Computed values

## alpha-Al2O3 [R-3c], Ni-for-Al substitution (NiAl), charge -1, spin 1, about C3 symmetry, nucleus: O with 4 Al at 1.83 to 2.01 Å, 4.2 Å from the atom with the most spin, mean of 3 alike
DFT-HSE06 results
¹⁷O principal hyperfine coupling constant (smallest in magnitude): -0.67 MHz
intermediate-magnitude principal value of the ¹⁷O hyperfine tensor: -0.74 MHz
largest-magnitude principal value of the ¹⁷O hyperfine tensor: -1.50 MHz
core spin-polarisation contribution to A_iso(¹⁷O): 0.11 MHz

## zinc blende GaN with Be on 4.17% of the cation sites and Ti on 4.17% of the cation sites, stress-free, one quasi-random Ga44Be2Ti2N48 cell
DFT-r2SCAN results
remark: not checked against measurements
cell parameter a: 4.484 Å

## V_N–S pair near the Si3N4/GaN heterointerface on the polar faces, 1.2 Å into the amorphous Si3N4 from interface 1, the Ga face, (0001), of GaN against Si3N4
DFT-r2SCAN results
remark: one site in one model; not checked against measurements
passivation reaction energy (negative if exothermic) exchanging atoms with orthorhombic S8 (Fermi level at mid-gap of GaN): -2.51 eV
passivation reaction energy (negative if exothermic) from H2S, releasing H2 (Fermi level at mid-gap of GaN): -2.23 eV

## Ru(0001) slab with an ordered (2×2) overlayer of O adatoms in threefold hcp positions (¼ monolayer), C atom (bonded to H, 2 C and Mo, and to Ru of the surface) of intact adsorbed Mo(C6H6)2, coverage 0.99 per nm²
r2SCAN on r2SCAN+rVV10 geometries results
remark: partly dissociated, with a bond stretched by over 18%; at best metastable, as a reacted form is lower; a bond of the surface opens
ground-state Bader charge of C: -0.25 e
final-state partial charge on C from Bader analysis, including the charge of the core hole: -1.24 e
increase in the adsorbate's Bader electron population with the core hole (an overestimate of the charge transfer): 0.83

## amorphous oxide with a metal composition of In:Ga:Zn = 3:1:1, In atom (bonded to 5 O; 2.36 Å from the defect) at an O vacancy holding two H (charge +2; as one H on metal and a hydroxyl; the missing O was bonded to 3 In and 1 Zn; nearest metals In at 2.1 Å, In at 2.2 Å, Zn at 2.7 Å, In at 2.7 Å and Zn at 2.9 Å)
DFT-r2SCAN results
remark: such values missed their lab check, which had only other elements; a learned potential made the glass
¹¹⁵In NQCC (C_Q): -277 MHz
asymmetry parameter of the nuclear quadrupole interaction: 0.40

## RuO4/hydroxylated bixbyite In2O3(111), bridging OH density 3.4 nm⁻², coverage 0.56 per nm², intact
r2SCAN+rVV10 results
net Bader charge of the adsorbate: -0.22 e
VL shift upon adsorption: 0.26 eV

## (101)-oriented alpha-cristobalite SiO2 with a silanol number of 4.9 OH/nm2 (all single silanols), reaction O-SiHCl(OH)* + H2O → O-SiH(OH)2* + HCl (co-reactant's ligand exchange; following O-H* + SiHCl3 → O-SiHCl2* + HCl and then O-SiHCl2* + H2O → O-SiHCl(OH)* + HCl; the grafted Si is bonded to one O of the surface), 1.63 nm² cell
transition-state theory on HSE06-D3(BJ)//r2SCAN+rVV10 with a CCSD(T) cluster correction results
remark: r2SCAN+rVV10 missed its lab check on barriers; a higher saddle may lie on the way; this method's largest rise lies between other states
log10(r/s⁻¹) per free site from the gas at 1 Torr and 100 °C: -4.9
log10(r/s⁻¹) per free site from the gas at 1 Torr and 200 °C: -3.6
log10(r/s⁻¹) per free site from the gas at 1 Torr and 300 °C: -2.8
log10(r/s⁻¹) per free site from the gas at 1 Torr and 400 °C: -2.2
base-10 logarithm of the forward reaction rate constant (s⁻¹) from the adsorbed complex at 100 °C: -3.1
base-10 logarithm of the forward reaction rate constant (s⁻¹) from the adsorbed complex at 200 °C: 0.0

## decomposition of CH3CHCH2* to CH2CHCH2* + H* over Al/Co-terminated CoAl(110) in the presence of coadsorbed AlCl (6.6 nm⁻²), 0.91 nm² cell
optB88-vdW//rev-vdW-DF2 results
remark: not checked against measurements; an adsorbed state may be short-lived
Δ_rE for separately adsorbed species: 0.33 eV

## adsorbate-free Cu(111), surface Cu atom (bonded to 9 Cu, and to O of the adsorbate; 0.1 Å above the adsorbate-free surface's top heavy atom; one of 3 alike) beside intact adsorbed Ti(OiPr)4, coverage 0.67 per nm²
PBEsol ΔSCF on r2SCAN+rVV10 geometries results
remark: its lab check passed, but had no case like this
binding energy of the Cu 2p3/2 photoemission line (zero at the Fermi level, calibrated using one measured line): 932.53 eV
ΔE_B(Cu 2p3/2) relative to the substrate line: -0.28 eV

## a Ga dangling bond (backed by two As and one O) with added SH near the interface of Al2O3 on cation-terminated In0.5Ga0.5As(001), 0.3 Å into the In0.5Ga0.5As from interface 2, the lower cation-terminated (001) face of In0.5Ga0.5As against Al2O3
DFT-HSE06 results
remark: one site in one model; the site was built around H, so may be tight; a lower structure may be missing; the passivant also bonds to other atoms; not checked against measurements
passivation reaction energy (negative if exothermic) exchanging atoms with orthorhombic S8 and H2 molecules (Fermi level at mid-gap of In0.5Ga0.5As): -0.63 eV
passivation ΔE (exothermic negative) for reaction with H2S giving off 1/2 H2, Fermi level at gap center of In0.5Ga0.5As: -0.20 eV

## diffusion of the pair of substitutional Sb and a vacancy on Si sites along the Σ5 (310)[001] symmetric tilt grain boundary in fluorite CoSi2
DFT-PBEsol results
remark: not checked against measurements
defect segregation energy with respect to bulk CoSi2 (negative = bound): -2.26 eV

## amorphous GaZnO_x (Ga/Zn = 1/5), Zn atom (bonded to 3 O and 1 H; to 4 O without the defect; 1.92 Å from the defect) at an O vacancy holding two H (charge 0; as two H on metals; the missing O was bonded to 4 Zn; nearest metals Zn at 1.6 Å, Zn at 2.1 Å, Zn at 2.1 Å, Zn at 2.7 Å and Zn at 3.5 Å)
LAK on r2SCAN geometries results
remark: such values missed their lab check; a learned potential made the glass; includes a lasting rearrangement of the glass
⁶⁷Zn C_Q: 21.4 MHz

## wurtzite ZnO, Pt-for-Zn substitution (PtZn), net spin 1 μB at charge +1 and 0 μB at charge 0
HISS results
remark: the spin is unsure; from an extrapolated curve; such barriers missed their lab check, and real ones can be far lower
classical barrier to hole trapping by the defect in charge state 0, from configuration-coordinate curves: 0.28 eV

## amorphous oxide with a metal composition of In:Ga:Zn = 3:2:1, O atom (bonded to 3 In at 2.05 to 2.11 Å), defect-free, quenched sample 4
r2SCAN with semicore states results
remark: such values missed their lab check; a learned potential made the glass
¹⁷O NMR quadrupolar coupling parameter C_Q: 2.15 MHz

## adsorbate-free Ir(111), C atom (in CO; bonded to O, and to Ir of the surface) of reacted Co(CO)3(NO) (split into C2CoNO3 (on Ir) and CO (on Ir)), coverage 0.98 per nm²
r2SCAN+rVV10 results
remark: other products may be lower
bonded C–O distance: 1.15 Å
C–Ir(surf) bond length: 1.84 Å
height along the surface normal, measured from the adsorbate-free slab's topmost heavy atom: 2.0 Å

## Si3N4 on the polar faces of Al0.25Ga0.75N, N atom (bonded to 2 Al at 1.84 to 1.94 Å and 2 Ga at 1.90 to 1.91 Å; 4.6 Å from the defect's centre; 1.3 Å into the Al0.25Ga0.75N from the interface at the N face (000-1) of Al0.25Ga0.75N) at an N vacancy (charge +3; 5.8 Å into the Al0.25Ga0.75N from the interface at the N face (000-1) of Al0.25Ga0.75N) in a stack
HSE06 ΔSCF results
remark: atoms' shifts narrowly missed their lab check; one small model of the interface
N 1s BE shift (reference: mean line position inside defect-free Al0.25Ga0.75N): 0.73 eV